DFT results

Ba2HfTiO6 in P4mm / DFT (r2SCAN) / calculated density: 7.19 g cm⁻³ / energy relative to competing phases: 2 meV per atom / cohesive energy: 6.75 eV atom⁻¹
AgAlCd2S4 in I-42m / hybrid DFT (HSE06) / calculated energy band gap: 2.51 eV
Dy11Ni4In9 in Cmmm / DFT (r2SCAN) (remark: 4f moments left out) / magnetization M: 0.00 Bohr magnetons per atom
Hg8In in I4/mmm / DFT (r2SCAN) / width of the energy window where the principal components of Re ε differ in sign: 0.00 eV / CIELAB chroma: 5 / L* value: 86 / CIELAB a*: -2 / color coordinate b*: -5 / lowest of the three principal plasma energies: 6.80 eV
CdIn5Tm2 in Pbam / phonons alone in r²SCAN, at 300 K / electron λ_mfp (300 K, r2SCAN, any SOC correction applied): 12.3 nm / electron-phonon resistivity ρe-ph at T = 300 K: 14.56 μΩ·cm
Ni2Sc2Tl in Cmmm / DFT (r2SCAN) / magnetization M: 0.00 Bohr magnetons per atom
pyrochlore cadmium pyroantimonate / HSE06, on the structure from r²SCAN / electronic contribution to the relative permittivity at the HSE06 level: 3.98
rock-salt germanium(II) selenide in Fm-3m / r²SCAN+rVV10 / magnetization M: 0.00 Bohr magnetons per atom
tetragonal magnesium difluoride / DFT (r2SCAN) / enthalpy of formation: -3.83 eV atom⁻¹; vs expt.: formation enthalpy = -1102 kJ/mol, or -3.8088 eV/atom (sellaite, 298.15 K)
Fe8Ga2Si in C2/m, (010)-oriented surface / DFT (r2SCAN) / work function Φ: 4.69 eV
FeSi-type SbZr / the bands' velocities (r²SCAN, with PBEsol's spin-orbit correction) / ħω_p (r²SCAN): 3.76 eV
CHf6N2 in P-31m, (11-21)-oriented surface / DFT (r2SCAN) / surface energy σ: 2.08 J/m^2